Mo$_2$W$_5$ (Fmmm, No. 69), (100) surface, 7.9 Å film; PBE; ⟨d$_{NN}$⟩: 2.588 Å; geometric slab thickness excluding atomic radii: 6.162 Å; shortest interatomic distance d$_{min}$: 2.490 Å
Hf2TiC3 (Immm), (001) surface, 19.1 Å film; r2SCAN; average DOS within approximately ±0.2 eV of the Fermi level: 0.211 states/eV per atom
Mo$_2$Se$_6$W (Cm, No. 8), two-dimensional (2D) nanosheet, 1 layer; LDA; conduction band minimum below the vacuum level: 4.00 eV
Na3AlGeSe (Cc), neutral Al vacancy, 24-atom cell, from the pure elements; LDA (remark: doubtful: it includes the strain energy of another functional's geometry); E$_f$: 1.05 eV